Crystal; Space group; Case; Theory; Remark; Result
Ti4WZn3; #123; -; PBEsol; -; incompressibility 138 GPa
SrFe2SiP; I4mm; -; RPA@r²SCAN; -; heat of formation -0.5 eV atom⁻¹
NbPtSi2; #129; cell parameters taken from NbNiSi2; HSE06; -; DOS within ~0.2 eV of EF 0.365 states/eV per atom
BaMg2P2O8; #148; -; SevenNet-0 (machine-learned potential); without LO-TO splitting; top zone-centre optical mode 1125 cm⁻¹
LuTaN2O; Ima2; -; HSE06; -; calculated Eg (direct) 2.402 eV
LaSnN; #129; cell parameters taken from LaSnO; r2SCAN; doubtful; "ħω_p,c 1.604 eV; ρλ figure of merit for c-axis transport 62.31 10⁻¹⁶ Ω m²"
Nb2IrCu; #123; -; SevenNet-0 (machine-learned potential); doubtful: it relaxed to a cell whose proportions differ from the given one's by over 8%; heat of formation -0.1 eV atom⁻¹
K3NaTe2; P-4m2; -; PBEsol; doubtful: two programs disagree under PBEsol; hole effective mass mh* harmonically averaged over directions 7.914 m₀
LaAuZn2Ga; #119; -; LDA; -; V/N 19 Å^3/atom
CsGaH4; #216; -; PBEsol; -; static dielectric constant ε0 5
Ga2AlP2As; #8; ε = +1.6% along [100], all other strain components zero; HSE06; -; calculated bandgap 2.1 eV
B2AsN; #115; -; HISS; -; calculated Eg (direct) 1.223 eV